DFT results

BaGe7P12 (space group R-3) | HISS | bulk modulus 55 GPa
hexagonal Ta4AlB10 (tantalum aluminum boride) (space group P6/mmm) | HSE | bulk modulus 280 GPa
orthorhombic TiWGe2Si2 (space group F222) | GGA-PBEsol | bulk modulus 169 GPa
Hf2Ni2AlAs (space group I-42d) | GGA-PBEsol | bulk modulus 147 GPa
hexagonal Zr6TiBi2 intermetallic (space group P-62m) | PET-OMAD-S (machine-learned potential) | bulk modulus 93 GPa
tetragonal CaCuBi intermetallic (space group P4/nmm) | r²SCAN | bulk modulus 50 GPa
monoclinic BaSrGeS4 (space group P21/m) | GGA-PBEsol | bulk modulus 36 GPa
rhombohedral Co2Ag3Cu3 intermetallic (space group R-3m) | PET-OMat-S (machine-learned potential) | bulk modulus 125 GPa